DFT results

With r²SCAN, we obtain for defect complex of an oxygen vacancy and an added sulfur atom near the a-HfO2/a-SiO2 heterointerface (depth in a-HfO2 = 1.2 Å, relative to interface 1) (remark: one site in one model; the passivant doesn't stay bonded at the defect; the defect moves or rebonds away from this site; includes a wider rearrangement of the stack; an unsure charge correction; the same calculation in HSE06 missed its lab check) a trap energy ET − EV for the +6/+4 transition, with respect to the a-HfO2 valence band of 1.00 eV.
Calculations on defect complex of an oxygen vacancy and an added hydrogen atom near the a-HfO2/a-Al2O3 heterointerface (depth in a-Al2O3 = 0.1 Å, relative to interface 1) with TASK (remark: one site in one model; the passivant doesn't stay bonded at the defect; the defect moves or rebonds away from this site; its depth differs with its charge; the same calculation in HSE06 missed its lab check) yield a trap energy ET − EV for the +3/+1 transition, with respect to the a-HfO2 valence band of 3.19 eV.